First-principles data

At the r2SCAN+SOC level, MgLu2B6 [P6/mmm] (P6/mmm order with 33% unlike pairs) (remark: doubtful: it includes the strain energy of another functional's geometry) shows an E_rel (reference: P6/mmm ordering, 67% unlike pairs) of 7.475 meV/atom. At the rSCAN level, Ni3AuSn2 [P3m1] (remark: doubtful: it includes the strain energy of another functional's geometry) shows an E_rel (reference: P6/mmm ordering, 67% unlike pairs) of -20.30 meV/atom.